According to transition-state theory on optB88-vdW//r²SCAN+rVV10, the reaction HfCpCl3 → Hf(C5H5)Cl2* + Cl* (HfCpCl3 = trichloro(cyclopentadienyl)hafnium) at a full inhibitor layer of butanethiol (bound by BuSH → C4H9S* + ½ H2; 5.7 per nm²), less one molecule per cell, on Ru(0001) (clean surface) (1.57 nm² cell, gas at 10 Pa) (remark: not checked against measurements; from a constrained structure, not a true saddle; the inhibitors move aside, over an unknown barrier; the top may be a constrained point on the way into the layer; with estimated vibrations) has a log10(k/s⁻¹) from the adsorbed state at 250 °C of 1.7. According to transition-state theory on optB88-vdW//r²SCAN+rVV10, the reaction [C6H4N3]* + Ru(EtCp)2 → EtCp* + [C6H4N3]Ru(EtCp) (Ru(EtCp)2 = bis(ethylcyclopentadienyl)ruthenium) at a full inhibitor layer of benzotriazole (bound by benzotriazole + OH* → C6H4N3* + H2O; 2.1 per nm²) on amorphous SiO2 with 4.1 OH/nm² (1.45 nm² cell, gas at 10 Pa) (remark: not checked against measurements; a higher saddle may lie on the way; from a constrained structure, not a true saddle; one patch of a glass that a learned potential made; the slab has a lower form; with estimated vibrations) has a log10(k/s⁻¹) from the adsorbed state at 250 °C of -31.1. According to transition-state theory on rev-vdW-DF2//r²SCAN+rVV10, the reaction [CH3O3S]* + Ru(EtCp)2 → EtCp* + [CH3O3S]Ru(EtCp) (Ru(EtCp)2 = bis(ethylcyclopentadienyl)ruthenium) at a full inhibitor layer of methanesulfonic acid (bound by MeSO3H + NH2* → CH3SO3* + NH3; 3.4 per nm²), less one molecule per cell, on amorphous Si3N4 with 4.3 NH2 and 4.3 NH per nm² (1.16 nm² cell, gas at 10 Pa) (remark: not checked against measurements; from a constrained structure, not a true saddle; its edge-sharing tetrahedra may be unusually reactive; one patch of a glass that a learned potential made; the slab has a lower form; with estimated vibrations) has a log10(k/s⁻¹) from the adsorbed state at 250 °C of -36.7. At the transition-state theory on optB88-vdW//r²SCAN+rVV10 level, the reaction Si2Cl6 → Si2Cl5* + Cl* at a full inhibitor layer of (dimethylamino)trimethylsilane (bound by SiMe3(NMe2) → SiC5H14N* + ½ H2; 2.0 per nm²) on W(110) (clean surface) (1.48 nm² cell, gas at 10 Pa) (remark: not checked against measurements; from a constrained structure, not a true saddle; the inhibitors move aside, over an unknown barrier; the rate leaves out the wait in a deeper state, so may be far too fast; the top may be a constrained point on the way into the layer; with estimated vibrations) shows a log10(k/s⁻¹) from the adsorbed state at 400 °C of 1.1.